Computed values

TM run on Ag3In (Fmmm) (remark: doubtful) finished: average DOS within approximately ±0.4 eV of the Fermi level = 0.329 states/eV per atom
r2SCAN meta-GGA run on NbRu3Al2 (P4/mmm), Zn substituting for Al, 1 in 8 finished: average DOS within approximately ±0.4 eV of the Fermi level = 0.450 states/eV per atom
GAM run on Nb3B2 (P4/mbm), Pb substituting for Nb (12-fold site), 8.33% Pb finished: average DOS within approximately ±0.4 eV of the Fermi level = 0.372 states/eV per atom
HSE06 hybrid DFT run on Sc2Pt5Ge (Pbam), point defect Lu_Sc, substitution level 1/8 (remark: doubtful: the cells may differ in a second way, such as a distortion that only some of them made, so their differences needn't come from the stated change) finished: average DOS within approximately ±0.4 eV of the Fermi level = 0.410 states/eV per atom
v2-sregTM run on Fe3Ge (Fm-3m), point defect Ca_Fe (next to 4 Fe and 4 Ge), substitution level 1/24 finished: average DOS within approximately ±0.4 eV of the Fermi level = 0.772 states/eV per atom, spin polarization around the Fermi energy = -37.62 %, net spin magnetic moment per cell = 50.88 μB, highest spin magnetic moment among all atomic sites = 2.542 μB
WC run on Pb7GaSn (P312) finished: average DOS within approximately ±0.4 eV of the Fermi level = 0.451 states/eV per atom
TASK run on A15 Nb3Au, vanadium substitutional on Nb, 16.7% V doping finished: average DOS within approximately ±0.4 eV of the Fermi level = 0.886 states/eV per atom, spin polarization around the Fermi energy = 21.15 %, net spin magnetic moment per cell = 2.407 μB, highest spin magnetic moment among all atomic sites = 2.075 μB
rMS-RPBEl run on Sc3AsS2 (Immm) finished: average DOS within approximately ±0.4 eV of the Fermi level = 0.432 states/eV per atom
r2SCAN+D3(BJ)-ATM run on NbMo3As6 (Cm), point defect v_As⁰ (site 4 of 6), 30-atom host supercell finished: average DOS within approximately ±0.4 eV of the Fermi level = 0.437 states/eV per atom
r2SCAN meta-GGA run on Hf3Zr5N8 (R-3m) finished: average DOS within approximately ±0.4 eV of the Fermi level = 0.299 states/eV per atom
r2SCAN+rVV10 run on Sr4Zn (I4/mmm), point defect v_Sr⁰ (13-fold site), 25-atom host supercell finished: average DOS within approximately ±0.4 eV of the Fermi level = 1.111 states/eV per atom
r2SCAN+SOC run on In4NP2As (Pmm2), point defect Te_P, substitution level 1/8 finished: average DOS within approximately ±0.4 eV of the Fermi level = 0.102 states/eV per atom
DFT (PBEsol) run on TaMo3Ge4Si4 (Pm), neutral C interstitial, 24-atom cell finished: average DOS within approximately ±0.4 eV of the Fermi level = 0.178 states/eV per atom
DFT (PBEsol) run on WCrFe (Imma) finished: average DOS within approximately ±0.4 eV of the Fermi level = 1.188 states/eV per atom
BEEF-vdW run on Ti2Al5 (P-1), point defect v_Al⁰ (site 1 of 3), 28-atom host supercell finished: average DOS within approximately ±0.4 eV of the Fermi level = 0.676 states/eV per atom
HISS run on AuInSn (P63mc), neutral Au vacancy, 24-atom cell finished: average DOS within approximately ±0.4 eV of the Fermi level = 0.352 states/eV per atom
r2SCAN meta-GGA run on HfTiAl2 (P4/mmm), point defect H_i⁰, 32-atom host supercell finished: average DOS within approximately ±0.4 eV of the Fermi level = 0.683 states/eV per atom
GAM run on AgCu2SbTe4 (I-42m), point defect Bi_Te, substitution level 1/20 finished: average DOS within approximately ±0.4 eV of the Fermi level = 0.419 states/eV per atom
DFT (PBEsol) run on Ag7Cu2 (C2/m), neutral B interstitial, 36-atom cell finished: average DOS within approximately ±0.4 eV of the Fermi level = 0.271 states/eV per atom
r2SCAN+SOC run on Pd12AuSn3 (P4/mmm), neutral Pd vacancy (site 2 of 5), 32-atom cell finished: average DOS within approximately ±0.4 eV of the Fermi level = 0.662 states/eV per atom
r2SCAN meta-GGA run on VTa3NbC5 (R3m), point defect Mo_Ta (site 3 of 3), 16.7% Mo doping finished: average DOS within approximately ±0.4 eV of the Fermi level = 0.396 states/eV per atom
DFT (PBEsol) run on La3Pt8Zn (Cm), point defect v_La⁰ (next to 1 La, 12 Pt and 3 Zn), 36-atom host supercell finished: average DOS within approximately ±0.4 eV of the Fermi level = 0.510 states/eV per atom
DFT (PBEsol) run on Rh2NiAl (Fm-3m) finished: average DOS within approximately ±0.4 eV of the Fermi level = 1.073 states/eV per atom, spin polarization around the Fermi energy = -40.35 %, highest spin magnetic moment among all atomic sites = 0.832 μB
vdW-DF3-opt2 run on Ba3Sr4 (I4/mmm) finished: average DOS within approximately ±0.4 eV of the Fermi level = 1.471 states/eV per atom
r2SCAN meta-GGA run on Fe4Rh4Ni5 (P-1), neutral Ni-on-Rh antisite, 26-atom cell finished: average DOS within approximately ±0.4 eV of the Fermi level = 0.672 states/eV per atom, spin polarization around the Fermi energy = -42.87 %, net spin magnetic moment per cell = 39.15 μB, highest spin magnetic moment among all atomic sites = 3.273 μB
HSE06 hybrid DFT run on NbIrCo2 (P4/mmm), point defect v_Co⁰, 32-atom host supercell finished: average DOS within approximately ±0.4 eV of the Fermi level = 0.352 states/eV per atom
DFT (PBEsol) run on C15 TaCo2 (Fd-3m), point defect Rh_Co, substitution level 1/16 finished: average DOS within approximately ±0.4 eV of the Fermi level = 1.383 states/eV per atom, spin polarization around the Fermi energy = -11.14 %, net spin magnetic moment per cell = 4.818 μB, highest spin magnetic moment among all atomic sites = 0.355 μB
r2SCAN meta-GGA run on TaNb2WC3 (R3m), point defect W_Ta⁰, 28-atom host supercell finished: average DOS within approximately ±0.4 eV of the Fermi level = 0.411 states/eV per atom
HSE06 hybrid DFT run on TiTaAl4 (I-4m2), neutral Al vacancy (next to 8 Al and 4 Ta), 24-atom cell finished: average DOS within approximately ±0.4 eV of the Fermi level = 0.361 states/eV per atom
WC run on Sc6CoNiIn4 (I4/mmm) finished: average DOS within approximately ±0.4 eV of the Fermi level = 0.733 states/eV per atom
rVV10 run on 1T-TiS2, point defect As_Ti, substitution level 1/9 finished: average DOS within approximately ±0.4 eV of the Fermi level = 0.275 states/eV per atom
r2SCAN meta-GGA run on Mg2YPd3 (P4/mmm), point defect v_Y⁰, 24-atom host supercell finished: average DOS within approximately ±0.4 eV of the Fermi level = 0.396 states/eV per atom